First-principles data

formula, symmetry, functional, result
huntite-type GdFe3B4O12, -, PBEsol, spin contribution to the Gd magnetic moment 6.80 μB; spin contribution to the Fe magnetic moment 3.73 μB
BeTe, F-43m, "r2SCAN+rVV10, corrected for spin-orbit coupling", E_form -0.5 eV per atom